compound; theory; remark; jump rate per path over the step edge to the lower terrace at 25 °C [s⁻¹]; jump rate per path over the step edge to the lower terrace at 100 °C [s⁻¹]; jump rate per path over the step edge to the lower terrace at 250 °C [s⁻¹]; jump rate per path over the step edge to the lower terrace at 400 °C [s⁻¹]
a single Bi adatom at an A step (with a square microfacet) of Al(111); transition-state theory on PBEsol with r2SCAN+rVV10's prefactor; the same calculation in r2SCAN+rVV10 missed its lab check on barriers; 31000; 1.1e+06; 6.1e+07; 5.8e+08
single Ag adatom at a square-microfacet (A-type) step on the Ti(0001) surface; transition-state theory on RPBE with PBEsol's prefactor; the same calculation in r2SCAN+rVV10 missed its lab check on barriers; 28000; 960000; 5.4e+07; 5.1e+08
lone Ag adatom on stepped Mg(0001) at the B step (triangular microfacet); transition-state theory on PBEsol with r2SCAN+rVV10's prefactor; "the same calculation in r2SCAN+rVV10 missed its lab check on barriers; the adatom is metastable, as it's lower once it enters or rearranges the surface"; 1.4e+07; 1.4e+08; 2.1e+09; 9.3e+09
a single Pt adatom at a B step (with a triangular microfacet) of Zr(0001); transition-state theory on r2SCAN+rVV10 with PBEsol's prefactor; "this method missed its lab check on barriers; the slab's magnetism may be an artefact"; 1.4e-13; 1.6e-08; 0.0093; 15
a single Au adatom at a close-packed step of fcc Co(100); transition-state theory on r2SCAN+rVV10 with RPBE's prefactor; this method missed its lab check on barriers; 970; 67000; 8.3e+06; 1.2e+08
a single Ti adatom at a close-packed step of Rh(100); transition-state theory on PBEsol; the same calculation in r2SCAN+rVV10 missed its lab check on barriers; 1.3e-10; 3.9e-06; 0.49; 330
single Rh adatom at a square-microfacet (A-type) step on the Au(111) surface; transition-state theory on r2SCAN+rVV10; "this method missed its lab check on barriers; the adatom is metastable, as it's lower once it enters or rearranges the surface"; 1500; 100000; 1.3e+07; 1.8e+08
single indium adatom at a close-packed step of W(110); transition-state theory on PBEsol with r2SCAN+rVV10's prefactor; the same calculation in r2SCAN+rVV10 missed its lab check on barriers; 5700; 310000; 2.9e+07; 3.6e+08
single Cu adatom at a square-microfacet (A-type) step on the Zn(0001) surface; transition-state theory on RPBE with r2SCAN+rVV10's prefactor; "the same calculation in r2SCAN+rVV10 missed its lab check on barriers; the adatom is metastable, as it's lower once it enters or rearranges the surface; only a scale, as the barrier is under 3 kT"; 1.2e+12; 1.3e+12; 1.5e+12; 1.6e+12
single zinc adatom at a close-packed step of Ni(100); transition-state theory on r2SCAN+rVV10 with RPBE's prefactor; this method missed its lab check on barriers; 1.1; 360; 280000; 1.1e+07
single Al adatom at a square-microfacet (A-type) step on the Ag(111) surface; transition-state theory on PBEsol with r2SCAN+rVV10's prefactor; "the same calculation in r2SCAN+rVV10 missed its lab check on barriers; the adatom is metastable, as it's lower once it enters or rearranges the surface"; 280000; 7.4e+06; 3.1e+08; 2.4e+09
a single Sn adatom at an A step (with a square microfacet) of Pd(111); transition-state theory on PBEsol; the same calculation in r2SCAN+rVV10 missed its lab check on barriers; 56; 7100; 1.8e+06; 3.8e+07